First-principles data

Na4Ce3TbS8 (R-3m) | r2SCAN meta-GGA | site-projected moment m(Ce), neglecting Tb-4f moments 0.99 μB